compound & space group & system & theory & shortest N–Ca bond length, q = -1 [angstrom] & displacement of N from the lattice site in charge state -1 [angstrom] & shortest N–Ca bond length, q = -2 [angstrom] & displacement of N from the lattice site in charge state -2 [angstrom] \\
\hline
CaF2 & Fm-3m & N on F's site & DFT (r2SCAN) & 2.30 & 0.00 & 2.18 & 0.00 \\